DFT results

A sheet of Mo4S5Se2Te in Pm (3 layers) was studied in DFT-LDA, where its mh* (harmonic average over directions) equals 1.637 m0. Within AK13, O6SbSrV in No. 8 (remark: doubtful) is found to have a mh* (harmonic average over directions) of 3.374 m0. CdHg4Mg3Se8 in No. 5 was studied in r²SCAN, where its mh* (harmonic average over directions) equals 0.570 m0. Within r²SCAN, HfSnGe2O8 in Imm2 is found to have a mh* (harmonic average over directions) of 1.590 m0. Within HSE, F7GaRbSc in No. 38 (remark: doubtful) is found to have a mh* (harmonic average over directions) of 7.754 m0. Mg2Pb3S2Se3 in No. 44 was studied in TASK, where its mh* (harmonic average over directions) equals 0.333 m0. Within SCAN+rVV10, Al5P2Sb3 in No. 44 is found to have a mh* (harmonic average over directions) of 0.316 m0. Cu2HfRb2Te4 in No. 21 was studied in TASK, where its mh* (harmonic average over directions) equals 1.000 m0. CsTiSeS2 in P-1 was studied in r2SCAN+D3(BJ)-ATM+SOC, where its mh* (harmonic average over directions) equals 1.357 m0. Within r2SCAN+rVV10, O8Re2V in No. 164 (remark: doubtful: the gap is so narrow that the bands may be inverted) is found to have a mh* (harmonic average over directions) of 0.940 m0. Within GGA-PBEsol, Y4TeSSe4 in Cm (remark: doubtful: two programs disagree under PBEsol) is found to have a mh* (harmonic average over directions) of 0.504 m0. A 2D sheet of S8Se2Sn5 in No. 12 (1 layer) was studied in r2SCAN+D3(BJ)-ATM, where its mh* (harmonic average over directions) equals 0.423 m0. Mo2S3Te in No. 12 was studied in HLE17, where its mh* (harmonic average over directions) equals 1.287 m0. Within r2SCAN-L, BeHg2Te5Zn2 in No. 6 is found to have a mh* (harmonic average over directions) of 0.163 m0 and a median energy of optical transitions of 3.767 eV. A 2D sheet of Bi2O4Sr in No. 166 (1 layer) was studied in r2SCAN+D3(BJ), where its mh* (harmonic average over directions) equals 1.197 m0. Within r²SCAN, AlAs5Ga3In2P in No. 146 is found to have a mh* (harmonic average over directions) of 0.159 m0, a median energy of optical transitions of 4.101 eV and an energy of mixing ΔE_mix (reference states: In3Ga3PAs5 and Al3Ga3PAs5, both in space group R3) of -0.460 meV atom⁻¹.